Compound; Symmetry; System; Method; Remark; Result
amorphous Al2O3 bearing 7.2 fluorine atoms per square nanometer; -; "surface Al atom (bonded to 4 O; 2.9 Å below the surface's top heavy atom; one of 2 alike)"; r2SCAN+rVV10; "one small patch, and a learned potential made the glass; the surface is metastable, as it has a lower form"; "minimum Al–O bond length 1.73 Å; d_max(Al–O) 1.80 Å"
Cu in place of one Si atom 0.5 Å below the Si-terminated tetragonal WSi2(112) surface; -; -; rev-vdW-DF2; -; "Cu z-coordinate relative to the top atoms of the clean slab (positive towards vacuum) -0.29 Å; Δr(Cu) relative to the lattice site 0.24 Å; minimum Cu–Si interatomic distance 2.34 Å; minimum Cu–W interatomic distance 2.72 Å; Bader net atomic charge Q(Cu) -0.20 e; maximum relaxation distance of any host atom 0.39 Å"
single F-for-O substitution in an amorphous oxide with cation composition In:Ga:Zn = 3:2:1; -; at an O site originally bonded to Ga at 1.84 Å, In at 2.08 Å, In at 2.11 Å; HSE06 (relaxed in HSE06); "a learned potential made the glass; not checked against measurements; one site in one model"; "O vacancy filling energy relative to ½F2 (q = 0 empty, q = +1 filled, EF at the CBM, negative if exothermic) -4.51 eV; O vacancy filling energy relative to ½F2 (q = +2 empty, q = +1 filled, EF at the CBM, negative if exothermic) -3.90 eV"
porous OSG (SiCOH) network of composition Si27C18O45H54 with three Si atoms for every two methyl groups; -; reaction Si-CH3 + HF → Si-F + CH4 of one molecule with one Si-CH3 bond, at one 1.84 Å bond picked for a low transition state, with the attacked Si bonded to O at 1.62, O at 1.62, O at 1.63 and C at 1.84 Å, and the leaving C to H at 1.09, H at 1.09, H at 1.10 and Si at 1.84 Å at angles of 110°, 111° and 111° to the bond, at the transition state; r2SCAN+rVV10; the glass is a bond-switching model; "imaginary vibrational frequency with the remaining glass atoms frozen 572 cm⁻¹; internuclear distance r between the attacked silicon and the leaving carbon 2.10 Å; internuclear distance r between the attacked silicon and the fluorine of the attacking molecule 2.04 Å; r(F_mol···H_transferred) 1.28 Å; d(C_leaving–H_transferred) 1.26 Å"
a-InGaZnO (In:Ga:Zn = 1:1:2); -; "O atom (bonded to 1 In, 1 Ga and 1 Zn; 3.08 Å from the defect) at interstitial H (charge +1; as a hydroxyl; nearest metals Zn at 2.3 Å, Zn at 2.5 Å, Ga at 2.5 Å, In at 2.9 Å and Ga at 3.0 Å)"; HSE06 on r2SCAN geometries; "such values missed their lab check; a learned potential made the glass"; ¹⁷O QCC (C_Q) 6.20 MHz
amorphous MgSiO3; -; one H2 molecule; PBE0-D3(BJ) on r2SCAN+rVV10 geometries; "not checked against measurements; a learned potential made the glass; in some cells counted from a lower form of the glass, or a lower path may be missing"; "median permeation barrier over 5 cells (highest point on the lowest-barrier path through the glass, relative to the free gas) 1.21 eV; median diffusion barrier over 5 cells (highest point on the lowest-barrier path through the glass, relative to the lowest-energy site) 1.22 eV"
perovskite CaNiH3; -; r2SCAN structure; LAK + Boltzmann transport with a constant mean free path; the same calculation in r2SCAN missed its lab check; weak-field ordinary Hall coefficient at 295 K 1.58 ×10⁻¹⁰ m³/C
Ti-substituted Hf0.5Zr0.5O2 (monoclinic, P21/c) with a Ti cation fraction of 12.5%; -; stress-free, one quasi-random Hf14Zr14Ti4O64 cell; r2SCAN+rVV10; -; "ρ 7.625 g/cc; effective polar optical phonon frequency 335 cm⁻¹"
bare Cu(111); -; "Br atom (in Br3Si; bonded to Si) of reacted SiBr4 (split into Br3Si (on Cu) and Br (on Cu)), coverage 1.14 per nm²"; r2SCAN ΔSCF on r2SCAN+rVV10 geometries; "its lab check passed, but had no case like this; other products may be lower"; Br 3d5/2 binding energy (referenced to the Fermi level, calibrated to one measured line) 69.15 eV
In-Zn-O in the amorphous phase (In:Zn at. ratio 1:3); -; "O atom (bonded to 1 In and 3 Zn; 2.99 Å from the defect) at interstitial H (charge +1; as a hydroxyl; nearest metals Zn at 2.4 Å, Zn at 2.5 Å, Zn at 2.6 Å, In at 2.7 Å and Zn at 2.8 Å)"; r2SCAN; "not checked against measurements; a learned potential made the glass; includes a lasting rearrangement of the glass; without the cell's charged background, about 0.2 eV higher per unit of positive charge; with the core hole its sign may differ"; "initial-state ΔBE(O 1s) vs. the O mean in the defect-free film -0.02 eV; initial-state contribution to the O 1s binding energy shift, referenced to the same atom with no defect present 0.16 eV"
gaseous [Ag(OEt)]2; -; -; PBE0-D3(BJ); -; "dipole moment of the molecule, μ 0.00 D; orbital energy of the HOMO -6.14 eV; calculated H-L gap 4.02 eV; zero-point vibrational correction 363.2 kJ mol⁻¹; entropy at 298 K and standard pressure 469 J/(mol K); strongest IR band position (harmonic) 1142 cm⁻¹"
polar orthorhombic (Pca21) Hf0.5Zr0.5O2 with Mg on 3.12% of the cation sites and compensating vacancies on 1.56% of the O sites; -; (111) film at +1% biaxial strain, one quasi-random Zr16Hf15MgO63 cell, uniform polarization reversal with oxygen crossing the cation planes, through Pbcm; PBEsol; "the same calculation in r2SCAN+rVV10 missed its lab check; real films switch at far lower fields"; "intrinsic Ec from the steepest slope of the path (forward) 16.9 MV/cm; backward-switching intrinsic Ec, from the steepest gradient of the energy–polarization path 16.2 MV/cm"
gas-phase reaction Al(iPr-amd)(C2H5)2 → AlH(iPr-amd)(C2H5) + C2H4; -; iPr-amd: N,N'-diisopropylacetamidinate; r2SCAN+rVV10//PBE0-D3(BJ); the same calculation in ωB97M-V missed its lab check on main-group barriers; enthalpy barrier at 298 K for one step 195.9 kJ mol⁻¹
N on O's site in amorphous In2O3; -; at an O site originally bonded to In at 2.09 Å, In at 2.10 Å, In at 2.17 Å; HSE06; "a learned potential made the glass; not checked against measurements, and a related check on crystals missed; a single hole may be bound too weakly; one site in one model"; effective Hubbard correlation energy U of the defect 1.37 eV
lone iridium atom on a free-standing one-layer InSe membrane with one missing Se atom in the top face; -; at its deepest site; r2SCAN+rVV10; -; total spin moment of the cell 1 μB
adsorbed cyclo-BBB on the (211) surface of rhodium; -; -; optB88-vdW//rev-vdW-DF2; the same calculation in rev-vdW-DF2 missed its lab check; E_form using BH3 gas and H2 gas as references -3.56 eV
wurtzite Al0.67Sc0.33N with substitutional Mg on 12.5% of cations, charge-compensated by N vacancies on 4.17% of the N sublattice; -; stress-free, one quasi-random Al26Sc16Mg6N46 cell; r2SCAN+rVV10; -; "mean Z* of Al normal to the c axis 2.60 e; average Born effective charge of Al, ∥ c 2.72 e; mean Z* of Sc normal to the c axis 2.93 e; average Born effective charge of Sc, ∥ c 3.28 e; mean Z* of Mg normal to the c axis 1.87 e; average Born effective charge of Mg, ∥ c 2.02 e"
a-InGaZnO (In:Ga:Zn = 10:1:1); -; In atom (bonded to 5 O at 2.08 to 2.22 Å), defect-free, quenched sample 3; LAK on r2SCAN geometries; "such values missed their lab check, which had only other elements; a learned potential made the glass"; ¹¹⁵In NQCC (C_Q) 124 MHz
single platinum atom substituted into the ruthenium lattice 4.6 Å beneath the (10-10) face; -; -; rev-vdW-DF2; this method missed its lab check on pure metals; E_sub (Pt replacing Ru, solid Pt and Ru as references) -0.06 eV
reaction TaH(Cp)* → Ta(Cp)* + H* on N-terminated ε-TaN(10-11); -; -; rev-vdW-DF2; this method puts whole depositions too far uphill; ΔE of reaction with adsorbates at infinite separation -0.08 eV
LuNiAl2; Cmcm; r2SCAN structure, axes a < c < b; HSE06; -; "(ρ₀λ)_a, constant mean free path 11.7 ×10⁻¹⁶ Ω m²; (ρ₀λ)_b, constant mean free path 18.5 ×10⁻¹⁶ Ω m²; ρλ along the c axis at constant λ 24.5 ×10⁻¹⁶ Ω m²; ρλ (constant λ, from direction-averaged σ) 16.6 ×10⁻¹⁶ Ω m²"
the gas-phase reaction C2H6 → C2H5 + H; -; -; a collision-limit estimate on r2SCAN-D4//PBE0-D3(BJ) with Lindemann falloff; not checked against measurements; upper bound on the rate constant as log10(k/s⁻¹), 300 °C, 100 Pa N2 -19.1
amorphous phase of InGaZnO4 (3 K/ps quench); -; O atom (bonded to 1 In, 1 Ga and 1 Zn at 1.84 to 2.19 Å), defect-free, quenched sample 1; HSE06 on r2SCAN geometries; "such values missed their lab check; a learned potential made the glass"; ¹⁷O QCC (C_Q) -2.57 MHz
zincblende InAs; -; tungsten at an interstitial site; r2SCAN+rVV10; -; r_min(W–As), charge state q = +2 2.50 Å
gaseous Ti(NEtMe)4; -; name: tetrakis(ethylmethylamido)titanium; binary-encounter-Bethe (BEB) theory on Hartree-Fock orbitals with an ωB97M-V threshold; "not checked against measurements; Hartree-Fock's electronic state may differ from DFT's"; "total electron-impact ionization cross section at 50 eV 42.4 Å²; total electron-impact ionization cross section at 70 eV 45.2 Å²; total electron-impact ionization cross section at 100 eV 44.3 Å²; total electron-impact ionization cross section at 200 eV 35.3 Å²; total electron-impact ionization cross section at 500 eV 20.8 Å²; total electron-impact ionization cross section at 1000 eV 12.6 Å²"
intermediate in the aqueous oxidation of the Si-Si bond of SiF-Si at a corner of a ten-atom cage cut from silicon and capped with H, as on a (111) face (a cluster model of silicon) by H2O2; -; "3 further explicit waters, etchant at 1 mol/L, multistep oxidation; at this point: adduct"; ωB97M-V/SMD//B3LYP-D4; -; "Wiberg bond order between the central Si and the leaving Si 0.77; central Si atomic charge (IAO) 0.72 e; charge of the departing Si atom in the intrinsic atomic orbital basis 0.09 e; Wiberg index of the Si–O bond just formed 0.62"
FCC Au grain boundary (Σ9, asymmetric tilt, axis [1-10], planes (771)/(-5-57)); -; -; RPBE; "the same calculation in r2SCAN missed its lab check; a lower structure may exist; may depend on the cell's size"; σGB (grain boundary energy) 0.255 J m⁻²
reactant complex of the gas-phase reaction CoCp(CO) + C6H5OH → CoH(OC6H5)Cp(CO); -; "triplet; second reactant: a molecular model of a phenolic hydroxyl; surface modeled: an oxidised carbon mask, or a resist"; PW6B95-D3(BJ)//ωB97X-D3(BJ); not checked against measurements; relative enthalpy at 298 K (vs. separated reactants) -24.7 kJ mol⁻¹
reaction [VO2F(OH)]⁻(aq) ⇌ [VO3F]²⁻(aq) + H⁺(aq); -; -; r2SCAN-D4/SMD//B3LYP-D4 with no outer waters and a literature proton hydration energy; "the same calculation in ωB97M-V/SMD missed its lab check; the method's mean absolute error on like measurements is 4.0 log units"; acid ionization constant (pK_a) at 25 °C 13.4
wurtzite GaN with In on 16.7% of the cation sites; -; (0001) film at -2% biaxial strain, one quasi-random Ga40In8N48 cell; r2SCAN+rVV10; not checked against measurements; thickness-mode electromechanical coupling coefficient kt² 1.1 %
polar orthorhombic (Pca21) Hf0.5Zr0.5O2 with La on 6.25% of the cation sites and compensating vacancies on 1.56% of the O sites; -; stress-free, one quasi-random Hf15Zr15La2O63 cell, single domain, axis 1 the long one and 3 along the polarization as counted from fluorite; PBEsol; not checked against measurements; "C44 81 GPa; C55 76 GPa; C66 108 GPa"
W(110) (clean surface); -; "reaction Hf(OiPr)4 → Hf(OiPr)3* + OiPr* (Hf(OiPr)4 = tetraisopropoxohafnium) at a full inhibitor layer of acetic acid (bound by AcOH → C2H3O2* + ½ H2; 7.4 per nm²), less one molecule per cell,, 1.48 nm² cell"; r2SCAN+rVV10; "not checked against measurements; a higher saddle may lie on the way; the inhibitors move aside, over an unknown barrier"; "TS energy relative to separated reactants 2.77 eV; activation energy from the adsorbed state 3.54 eV; inhibitor-induced shift in transition-state energy (inhibited minus uninhibited surface, each at its best site) 6.25 eV"